Simulation summary

r2SCAN+U predicts that Bi2AlCrO6 [Pc] has a largest site-resolved magnetic moment of 2.38 μ_B and an energetic preference for ferromagnetism over the lowest-lying alternative ordering of -13 meV per magnetic atom.

DFT-r2SCAN predicts that SrEuRh4P4 [P4/mmm] has a largest site-resolved magnetic moment of 6.67 μ_B, a magnetic polarization J of 0.00 T, an abs((N_↑ − N_↓)/(N_↑ + N_↓)) at E_F of 0.0 % and an energetic preference for ferromagnetism over the lowest-lying alternative ordering of -2 meV per magnetic atom.

DFT-PBE predicts that La9Mn2I8 [P-3m1] has a largest site-resolved magnetic moment of 1.32 μ_B, a magnetic polarization J of 0.00 T, an abs((N_↑ − N_↓)/(N_↑ + N_↓)) at E_F of 0.0 % and an energetic preference for ferromagnetism over the lowest-lying alternative ordering of -14 meV per magnetic atom.

r2SCAN+U predicts that NaNiRuO4 [Pm] has a largest site-resolved magnetic moment of 1.54 μ_B, a magnetic polarization J of 0.01 T and an abs((N_↑ − N_↓)/(N_↑ + N_↓)) at E_F of 40 %.

r2SCAN+U predicts that NaFe5O8 [F-43m] has a largest site-resolved magnetic moment of 3.94 μ_B, a magnetic polarization J of 1.12 T and an energetic preference for ferromagnetism over the lowest-lying alternative ordering of -107 meV per magnetic atom.

DFT-r2SCAN gives Fe5NiAs6 [C2/m] a largest site-resolved magnetic moment of 2.62 μ_B, a magnetic polarization J of 0.00 T, an abs((N_↑ − N_↓)/(N_↑ + N_↓)) at E_F of 0.0 % and an energetic preference for ferromagnetism over the lowest-lying alternative ordering of -88.6 meV per magnetic atom.

DFT-r2SCAN gives Mn3Si [Pm-3n] (remark: the magnetic order is undecided) a largest site-resolved magnetic moment of 2.92 μ_B, a magnetic polarization J of 0.00 T, an abs((N_↑ − N_↓)/(N_↑ + N_↓)) at E_F of 0.0 % and an energetic preference for ferromagnetism over the lowest-lying alternative ordering of -180 meV per magnetic atom. In the lab, Mn3Si (DO3, Fm-3m) shows an ordered moment of 1.7 μB (for Mn, B site, neutron diffraction).

DFT-r2SCAN predicts that Sr3Co3O8 [P-3] has a largest site-resolved magnetic moment of 2.80 μ_B, a magnetic polarization J of 0.44 T and an energetic preference for ferromagnetism over the lowest-lying alternative ordering of -31 meV per magnetic atom.

r2SCAN+U predicts that Ag6V2F9 [P-1] (remark: the magnetic order is undecided) has a largest site-resolved magnetic moment of 1.51 μ_B, a magnetic polarization J of 0.19 T, an abs((N_↑ − N_↓)/(N_↑ + N_↓)) at E_F of 68 % and an energetic preference for ferromagnetism over the lowest-lying alternative ordering of 7 meV per magnetic atom.

r2SCAN+rVV10 gives RbRuOF4 [P21/m] a largest site-resolved magnetic moment of 1.39 μ_B, a magnetic polarization J of 0.00 T and an energetic preference for ferromagnetism over the lowest-lying alternative ordering of -182 meV per magnetic atom.

DFT-r2SCAN predicts that EuCuSi [Pnma] has a largest site-resolved magnetic moment of 6.67 μ_B, a magnetic polarization J of 0.00 T, an abs((N_↑ − N_↓)/(N_↑ + N_↓)) at E_F of 0.0 % and an energetic preference for ferromagnetism over the lowest-lying alternative ordering of -13 meV per magnetic atom.

DFT-r2SCAN gives Ti2NiCu [Pmm2] (remark: the magnetic order is undecided) a largest site-resolved magnetic moment of 0.36 μ_B, a magnetic polarization J of 0.00 T, an abs((N_↑ − N_↓)/(N_↑ + N_↓)) at E_F of 0.0 % and an energetic preference for ferromagnetism over the lowest-lying alternative ordering of -2 meV per magnetic atom.